We ran r2SCAN meta-GGA on HgGa4As4S in R3m (remark: without LO-TO splitting) and found that its highest optical phonon frequency at Γ is 356 cm-1. We ran r2SCAN meta-GGA on CdHgIn2F10 in P-1 (on the lattice of ZnHgIn2F10) and found that its calculated energy band gap is 2.87 eV. We ran optPBE-vdW on CsCl-type potassium hydride in Pm-3m (+2.4% biaxial strain in the (001) plane, other dimensions held) and found that its frequency of the lowest Γ-point optical mode (negative values denote imaginary frequencies) is 355.9 cm-1. When La2HfN in Immm is calculated with v2-sregTM, the density of electronic states g(E) within roughly 0.2 eV on either side of the Fermi level is 0.852 states/eV per atom and the average v_F is 3.082 10⁵ m/s.